r2SCAN+rVV10 predicts that Na2CuAl7 (space group P4mm) (face: (0 0 1)) (remark: with most of the surface rearranged) has a mean surface energy of the equilibrium shape of 1.03 J/m², a share of the equilibrium shape on its main form of face of 28 %, a flatness of the equilibrium shape of 1, an elongation of the equilibrium shape of 1.11, a sphericity of the equilibrium shape of 0.97 and a formation energy of a 5 nm particle of 0.169 eV per atom.
r2SCAN+U+rVV10 predicts that Li4Fe3GaO8 (space group P-4m2) has a mean surface energy of the equilibrium shape of 1.13 J/m², a flatness of the equilibrium shape of 1, an elongation of the equilibrium shape of 1.06, a sphericity of the equilibrium shape of 0.88 and a formation energy of a 5 nm particle of -1.938 eV per atom.
r2SCAN+rVV10 gives Be3As2 (space group Ia-3) a mean surface energy of the equilibrium shape of 0.59 J/m², a share of the equilibrium shape on its main form of face of 100 %, a flatness of the equilibrium shape of 1, an elongation of the equilibrium shape of 1, a sphericity of the equilibrium shape of 0.85 and a formation energy of a 5 nm particle of -0.064 eV per atom.
r2SCAN+rVV10 gives Ba3Pd4Bi4 (space group Immm) a mean surface energy of the equilibrium shape of 0.67 J/m², a share of the equilibrium shape on its main form of face of 27 %, a flatness of the equilibrium shape of 1.01, an elongation of the equilibrium shape of 1.02, a sphericity of the equilibrium shape of 0.96 and a formation energy of a 5 nm particle of -0.550 eV per atom.